Computed values

Calculations on the solution-phase reaction HF + Si(SiH3)3(SiH2OH) → SiH2F(OH) + SiH(SiH3)3 (solvent: water) (non-ionized species at 1 mol·L⁻¹ in pure water, solvent not modeled explicitly) with ωB97M-V/SMD//B3LYP-D4 (remark: checked against only a few measurements; the continuum hydrates HF too weakly) yield a Gibbs energy of reaction at 25 °C of -138.2 kJ/mol and an electronic energy of reaction of -127.9 kJ/mol. Calculations on the aqueous H2O2 + Sn(OH)3(OIn(OH)2(H2O)) reaction that gives In(OH)2(OOH)(H2O) + Sn(OH)4 (non-ionized species at 1 mol·L⁻¹ in pure water, solvent not modeled explicitly) with LC-ωPBE-D3(BJ)/SMD//B3LYP-D4 (remark: checked against only a few measurements) yield a Gibbs energy of reaction at 25 °C of 15.4 kJ/mol. With PBE0-D3(BJ)/SMD//B3LYP-D4, we obtain for the reaction H2O2 + Zn(OH)(OIn(OH)2(H2O))(H2O)2 → Zn(OH)(OOH)(H2O)2 + In(OH)3(H2O) in water (non-ionized species at 1 mol·L⁻¹ in pure water, solvent not modeled explicitly) (remark: checked against only a few measurements) a Gibbs energy of reaction at 25 °C of 68.3 kJ/mol. Calculations on the solution-phase reaction H2O + SiH(OH)(GeH3)2 → SiH(OH)2(GeH3) + GeH4 (solvent: water) (non-ionized species at 1 mol·L⁻¹ in pure water, solvent not modeled explicitly) with ωB97M-V/SMD//B3LYP-D4 (remark: checked against only a few measurements) yield a Gibbs energy of reaction at 25 °C of -95.9 kJ/mol and an electronic energy of reaction of -79.5 kJ/mol.